Calculated properties

[GGA-PBE] LaLuHg2 (P4/mmm): formation energy = -0.48 eV per atom